Simulation summary

formula	system	method	remark	shortest W–W bond [Å]	maximum W–W bond length [Å]	bond length between surface W and adsorbate O [Å]
bare W(110)	surface W atom (bonded to 10 W, and to O of the adsorbate; level with the adsorbate-free surface's top heavy atom) beside the adsorbed product of the step MoO2Cl2 → MoO2Cl* + Cl*, coverage 0.88 per nm²	r²SCAN+rVV10	the product may have lower forms	2.68	3.28	2.19